DFT results

At the r²SCAN level, the (11-20) face of Ru2NiCu5 (P3m1, trigonal) (3.9 Å thick film) shows a mean density of states in a window of roughly ±0.2 eV centred on E_F of 0.661 states/eV per atom, a degree of spin polarisation around E_F of -21.41 % and a maximum local spin moment of 1.217 μ_B.
At the GGA-PBEsol level, RbKCuAs (Ama2) shows a bulk modulus B_0 of 21 GPa.
At the PBEsol+D3(BJ) level, the (100) face of AgCl (P42/mnm, tetragonal) (7.1 Å thick film) shows a conduction band minimum below the vacuum level of 4.50 eV. When AgCl (Fm-3m) is measured, the electron affinity is 3 eV.
At the HSE12s level, the (110) face of Nb2CN (Cmc21, orthorhombic) (12.4 Å thick film) (remark: doubtful: it includes the strain energy of another functional's geometry) shows a surface energy per unit area of 2.74 J m⁻².